Crystal, Space group, Functional, States at the Fermi level [per eV per atom]
Ni3Pt4Ga2, C2/m, r2SCAN, 0.72
MgTaRhIr, F-43m, r2SCAN, 0.72